HSE06 run on (100) orthorhombic BiF3 surface, 9.8 Å thick layer finished: calculated VBM–CBM gap = 5.97 eV